DFT results

| compound | space group | case | functional | remark | result | measured |
|---|---|---|---|---|---|---|
| Ta2CS | R-3m | - | PET-OMAD-S (machine-learned potential) | - | lowest optical phonon at the zone centre (negative if imaginary) 141.6 cm⁻¹ | - |
| ZnTiNiO4 | Imma | - | DFT (PBEsol) | doubtful: it includes the strain energy of another functional's geometry | formation energy -2.1 eV per atom | - |
| Au2CuGe3 | P-3m1 | - | DFT (PBE) | - | density 9.937 g/cm³; mean distance to the nearest neighbour 2.624 Å; lattice constant a 4.011 Å; lattice constant c 16.20 Å; mean distance from the Ge site to its 6 nearest neighbours 2.684 Å | - |
| CaCdSn2 | Amm2 | - | DFT (PBE) | - | formation energy -0.3 eV per atom | - |
| SrPd2As2 | I4/mmm | - | DFT (PBE) | - | volume 20 Å³ per atom | - |
| ordered Ge0.5Si0.5S2 | I-4 | uniaxially strained by +1.5% along [001] | DFT (PBE) | - | calculated band gap 2.3 eV | - |
| HfS3 | P21/m | +1.5% isotropic strain within the (001) plane | PBE+D3(BJ) | without LO-TO splitting | highest zone-center phonon frequency 511 cm⁻¹ | unstrained HfS3 (P21/m): highest zone-centre phonon 527 cm⁻¹ (298 K, Ag mode, Raman) |
| edgarbaileyite (Hg6Si2O7) | - | +2% isotropic strain within the (010) plane | HSE06@PBE | - | calculated band gap 1.8 eV | - |